A surface O atom (bonded to Ru, and to Si of the adsorbate; 0.9 Å above the adsorbate-free surface's top heavy atom) beside reacted SiH3 (split into SiH2 (on O and Ru) and H (on Ru)) on Ru(0001), with a quarter layer of O in hcp hollows (2×2) (coverage 0.99 per nm²) was studied in r2SCAN+rVV10 (remark: other products may be lower), where its bond length O-Ru equals 2.05 Å and its bond length O-Si (to the adsorbate) equals 1.62 Å.